Task: estimate the r2SCAN+D3(BJ)-ATM+SOC result for a (101) slab of BaIr2As2 (I4/mmm, No. 139) (15.4 Å thick film) (remark: doubtful: it includes the strain energy of another functional's geometry).
Answer: surface energy 1.03 J/m2

Q: What does N12 give for the (11-20) surface of V4ZnC2S (P-6m2) (7.5 Å film) (remark: doubtful: it includes the strain energy of another functional's geometry)?
A: The surface energy is 2.49 J/m2.